According to r²SCAN, Ca2Ga2As2S (space group P-3m1) has an E_f of -1.26 eV per atom.